DFT results

Calculations on the MoWGe2Si2(010) surface in #38 (7.0 Å slab) with DFT (PBE) yield a specific surface energy of 1.89 J/m².

With r2SCAN meta-GGA, we obtain for the (11-20) surface of AlTaCSi in R3m (6.1 Å film) a specific surface energy of 1.88 J/m².

With DFT (PBE), we obtain for the (110) facet of thortveitite (Sc2Si2O7) in #12 (15.4 Å slab) a specific surface energy of 0.81 J/m².

With SevenNet-0 (machine-learned potential), we obtain for the A-type Y2O3(11-20) surface (7.3 Å slab) a specific surface energy of 1.32 J/m². As measured, Y2O3 (cubic, Ia-3) has a mean surface energy of 1.66 J/m² (surface enthalpy).

Calculations on the (11-20) facet of scandium indium nitride Sc3InN4 in #166 (8.0 Å slab) with r2SCAN meta-GGA (remark: doubtful: it includes the strain energy of another functional's geometry) yield a specific surface energy of 2.68 J/m².

Calculations on the thortveitite-type Y2Si2O7(110) surface (16.3 Å slab) with vdW-DF-cx (remark: doubtful: it includes the strain energy of another functional's geometry) yield a specific surface energy of 1.28 J/m².

Calculations on the intermetallic TiRuNiGa(110) surface in #99 (6.5 Å slab) with PW91 (remark: doubtful: it includes the strain energy of another functional's geometry) yield a specific surface energy of 1.65 J/m².

With DFT (PBE), we obtain for the (010) facet of magnesium zinc oxide MgZn2O3 in #44 (14.7 Å slab) a specific surface energy of 0.90 J/m².